Computed values

| crystal | symmetry | method | cell volume per atom [Å³ per atom] |
|---|---|---|---|
| Zn<sub>2</sub>Cd<sub>2</sub>Se<sub>3</sub>Te | No. 156 | PET-MAD-S 1.6 (machine-learned potential) | 27.2 |
| Cd<sub>2</sub>PbS<sub>3</sub> | No. 156 | r2SCAN | 28.4 |